Calculated properties

compound & theory & remark & result \\
\hline
Fm-3m ThN(110) on Aem2 Bi2TeO5(100) & r2SCAN+rVV10 & this method failed a lab check: work of separation & work per unit area to separate the interface into two free surfaces 3.52 J/m² \\
F-43m ZnS(110)/C2/c SnNb₂O₆(100) interface & r2SCAN+rVV10 & - & work per unit area to separate the interface into two free surfaces 0.38 J/m²; closest atomic contact across the interface 1.98 angstrom; interface dipole potential 1.47 eV \\
Pm-3m NbO(110)/R3m GeTe(11-20) interface & r2SCAN+rVV10 & this method failed a lab check: work of separation & work per unit area to separate the interface into two free surfaces 1.34 J/m² \\
Im-3m Na(110)/P6₃/mmc Pm(0001) interface & r2SCAN+rVV10 & - & work per unit area to separate the interface into two free surfaces 0.99 J/m²; closest atomic contact across the interface 3.49 angstrom; work function of Na minus that of Pm -0.47 eV \\
Pm-3m RuAl(110)/Im-3m Cs(110) interface & r2SCAN+rVV10 & - & work per unit area to separate the interface into two free surfaces 1.10 J/m²; closest atomic contact across the interface 2.93 angstrom; work function of RuAl minus that of Cs 2.67 eV \\
F-43m GaAs(100)/I-42m Cu₂ZnGeSe₄(001) interface & r2SCAN+rVV10 & - & work per unit area to separate the interface into two free surfaces 1.33 J/m²; closest atomic contact across the interface 2.32 angstrom; interface dipole potential 0.44 eV \\
Pm-3m PrCd(100) on Fm-3m HoS(100) & r2SCAN+rVV10 & - & work per unit area to separate the interface into two free surfaces 1.87 J/m²; closest atomic contact across the interface 2.84 angstrom; work function of PrCd minus that of HoS 0.45 eV \\
Bi(0001)/TiO₂(001) (brookite type) interface & r2SCAN+rVV10 & this method failed a lab check: a work of adhesion's change between two substrates & reversible work per unit area to separate the interface into two free surfaces 0.33 J/m²; work of adhesion (limited to the metal's work of cohesion) 0.33 J/m²; angle of contact 86 deg \\
Immm Ti₃B₄(001)/P6₄22 TaSi₂(10-10) interface & r2SCAN+rVV10 & - & work per unit area to separate the interface into two free surfaces 3.69 J/m²; closest atomic contact across the interface 2.12 angstrom; work function of Ti₃B₄ minus that of TaSi₂ -0.82 eV \\
P6/mmm TaB2(10-12) on F-43m CdTe(110) & r2SCAN+rVV10 & this method failed a lab check: work of separation & work per unit area to separate the interface into two free surfaces 1.80 J/m² \\
R-3m RbHoS₂(10-11)/Fddd Sc₂Se₃(001) interface & r2SCAN+rVV10 & - & work per unit area to separate the interface into two free surfaces 0.53 J/m²; closest atomic contact across the interface 2.52 angstrom; interface dipole potential -1.71 eV \\
P-3m1 ZrTe₂(0001)/P4mm BaTiO₃(100) interface & r2SCAN+rVV10 & this method failed a lab check: work of separation & work per unit area to separate the interface into two free surfaces 0.42 J/m² \\